Calculated properties

compound  symmetry  system  functional  mean radial displacement of the defect's first coordination shell (positive outward) [Å]  max. displacement of host atoms [Å]
WNbSSe$_{3}$  P3m1, no. 156  neutral W-on-Se antisite defect (site 2 of 3), cell size N$_{atoms}$ = 24  rev-vdW-DF2  -0.184  0.207
Ca3VCAs2  P-6m2  neutral As vacancy, 28-atom cell  GGA-PBE  0.049  0.168
Sn$_{2}$S$_{3}$Se  P-1, no. 2  neutral S-on-Sn antisite defect (site 3 of 3), cell size N$_{atoms}$ = 24  PBE+D3(BJ)  -0.032  0.353
MoNb$_{7}$N$_{8}$  Pmm2, no. 25  neutral Nb-site vacancy (site 2 of 5), cell size N$_{atoms}$ = 32  r²SCAN  0.045  0.075
Al2S3  Cc  neutral Al vacancy (site 2 of 2), 30-atom cell  r²SCAN  -0.286  1.039
Ge$_{3}$Si$_{3}$N$_{8}$  R-3m, no. 166  neutral Ge-site vacancy (4-fold site), cell size N$_{atoms}$ = 28  GGA-PBEsol  0.162  0.180
GaInAsP  Pmm2, no. 25  neutral P-site vacancy (next to 4 Ga), cell size N$_{atoms}$ = 24  GGA-PBEsol  -0.088  0.972
In2AlAs2Sb  P3m1  neutral In vacancy (next to 4 As), 24-atom cell  GGA-PBEsol  -0.334  0.378